Computed values

formula & system & method & remark & result \\
\hline
bare Cu(100) & ordered monolayer of the thiol C4H10S (R-SH → RS* + ½ H2, R = butyl), 3.94 molecules per nm², 1 per cell & BEEF-vdW on rev-vdW-DF2 geometries & not checked against measurements; without the metal adatoms that real thiolates bind & per-molecule reaction energy ΔEr (from the uncoated surface and gaseous reactant, ΔEr < 0 favorable) -1.29 eV \\
oxygen vacancy with incorporated fluorine near the interface between amorphous HfO2 and the amorphous InGa3Zn2O8 beneath it & 0.2 Å into the amorphous HfO2 from interface 1 & HSE06 & one site in one model; includes a wider rearrangement of the stack; a lower structure may be missing; not checked against measurements & fluorine binding energy (positive when bound, relative to the free atom) for EF at the top of the valence band of amorphous InGa3Zn2O8 1.49 eV; E_bind of F (isolated-atom reference, positive = stable against loss of the atom), EF at mid-gap of amorphous InGa3Zn2O8 2.92 eV; E_bind of F (isolated-atom reference, positive = stable against loss of the atom), EF at the amorphous InGa3Zn2O8 CBM 4.35 eV \\
gaseous Ta(SiH3)(CH3)2Cl2 & - & ωB97X-D3(BJ) & - & net dipole moment 2.18 D \\
a-InGaZnO4 cooled at a rate of 270 × 10¹² K/s & 12 non-hydroxyl O atoms (those within 4 Å of the defect) at interstitial H (charge +1; as a hydroxyl; nearest metals Ga at 2.5 Å, Ga at 2.6 Å, Ga at 2.7 Å, In at 2.8 Å and Zn at 2.8 Å) & r²SCAN & not checked against measurements; a learned potential made the glass; without the cell's charged background, about 0.2 eV higher per unit of positive charge & mean initial-state ΔEB(O 1s) relative to the same atoms with no defect 0.12 eV \\
amorphous indium gallium zinc oxide with an atomic ratio of In:Ga:Zn = 1:2:1 & O atom (of those within 4 Å) whose 1s level changes most at an O vacancy (charge 0) & LAK with a full core hole on r²SCAN geometries & such values missed their lab check; a learned potential made the glass; some sites include a lasting rearrangement of the glass & O K-edge absorption centroid shift relative to the same atom without the defect, averaged over 16 sites 0.01 eV; O K-edge XAS center-of-mass shift relative to the same atom with no defect (bottom of the range over 16 sites) -0.38 eV; change in centroid energy of an atom's O K-edge absorption on introducing the defect, highest of 16 sites 0.76 eV; site-to-site variation in the centroid shift of the oxygen K-edge absorption spectrum (1σ, 16 sites) 0.26 eV; ⟨ΔE_centroid⟩ (O K-edge XAS, same atom with defect minus without, mean over the 4 sites bonded to 2 Ga and 1 Zn) -0.12 eV; shift of the centroid of the O K-edge absorption (relative to the same atom without the defect, mean over the 4 sites where it's bonded to 1 In, 1 Ga and 1 Zn) 0.25 eV \\
reaction of adsorbed MoO(OH)Br2 with adsorbed H to produce adsorbed MoOBr2 and H2O on the Mo/N-terminated (001) surface of β-Mo2N & - & rev-vdW-DF2 & the saddle is only one stage's, and another may be higher; DFT didn't follow the whole path & r(Mo···O) of the scissile bond in the transition structure 2.20 Å; transition-state O–H distance for the bond being formed 1.21 Å; abs(ν_imag) at the TS, rigid slab 1209 cm-1; net Bader charge of the adsorbate at the transition state -1.09 e; change in forward activation energy on including zero-point energy -0.03 eV \\
initially bare cubic TaN(100), after adsorbing 1.3 Cl per nm² & 0.77 nm² cell & r²SCAN+rVV10 & the starting surface has a lower form & Q_Bader (mean) of added Cl bound to 1 Ta -0.69 e; ⟨d(Cl–Ta)⟩ for added Cl bonded to 1 Ta 2.415 Å \\
methyl-functionalized amorphous SiO2 (model of SiOCH) with 2.8 Si-CH3/nm² and 1.4 OH/nm² & reaction O-H* + Ru(EtCp)(NC4H4) → O-Ru(EtCp)* + pyrrole (Ru(EtCp)(NC4H4) = (ethylcyclopentadienyl)(pyrrolyl)ruthenium) at a full inhibitor layer of bis(dimethylamino)dimethylsilane (bound by SiMe2(NMe2)2 + H* → SiC4H12N* + C2H7N; 0.7 per nm²), 1.45 nm² cell, gas at 10 Pa & transition-state theory on ωB97M-V//r²SCAN+rVV10 & not checked against measurements; one patch of a glass that a learned potential made; the slab may have a lower form; with estimated vibrations & Arrhenius activation energy of the gaseous product's desorption step, 250 °C 0.64 eV; log10 of the rate coefficient for desorption of the gaseous product in s⁻¹ at 250 °C 11.3 \\
wurtzite Al0.75Sc0.25N with Zn on 6.25% of the cation sites and compensating vacancies on 2.08% of the N sites & stress-free, one quasi-random Al33Sc12Zn3N47 cell & r²SCAN & the same calculation in HSE06 missed its lab check & calculated E_gap (counting any defect levels) 2.11 eV \\
reaction (MeCp)* → cyclo[C(CH2)CHCHCHCH]* + H* on Pt(111) & - & harmonic transition-state theory on RPBE//rev-vdW-DF2 & - & log10 k_fwd (s⁻¹) at 200 °C 4.6; log10 k_fwd (s⁻¹) at 300 °C 6.1; log10 k_fwd (s⁻¹) at 400 °C 7.2; log10 of the reverse rate coefficient in s⁻¹ per surface site at 300 °C, for unit coverages of the reacting species 4.1 \\
gaseous Bi(NMe2)2 & name: bis(dimethylamido)bismuth & ωB97M-V//ωB97X-D3(BJ) & not checked against measurements & IP_vert 6.59 eV; adiabatic IP 6.22 eV; vertical EA 0.93 eV; adiabatic EA 1.35 eV; anion vertical electron detachment energy (VEDE) 1.54 eV \\
pseudomorphic Rh on Ir(111) & - & RPBE & the same calculation in r2SCAN+rVV10 missed its lab check on wetting & formation energy per atom of monolayer 1 relative to the unstrained bulk metal (negative = wetting) -0.11 eV; differential formation energy per atom of monolayer 2 (reference: unstrained bulk metal) 0.00 eV; differential formation energy per atom of monolayer 3 (reference: unstrained bulk metal) 0.00 eV; formation energy of the first monolayer per unit area, from the bulk metal and the bare substrate -0.27 J m-2; mean adatom binding energy in the first ML, gas-phase atom reference (positive = bound) 5.10 eV; energy per film atom to move the first monolayer from on top of the substrate to just below its top layer 0.07 eV \\